DFT results

reaction Rh(acac)(cod)* + O* → Rh(cyclo[CH2CH2CHCHCH2CHCHCH])(acac)* + OH* on Rh(111) precovered with 7.6 O per nm², 1.57 nm² cell, acac: acetylacetonate, cod: 1,5-cyclooctadiene
functional: RPBE//rev-vdW-DF2
remark: the layer rearranges into a higher form than its reference, and a lower one may exist; the layer has a lower arrangement that the search missed; the search may have missed a lower arrangement of the layer
activation energy relative to the separately adsorbed reactants: 2.11 eV

hydrogenation of the surface acac ligand to Hacac* by NH$_{3}$*, leaving NH$_{2}$*, on Ir(100), Hacac: acetylacetone (enol), acac: acetylacetonate
functional: RPBE//rev-vdW-DF2
activation energy relative to the separately adsorbed reactants: 1.09 eV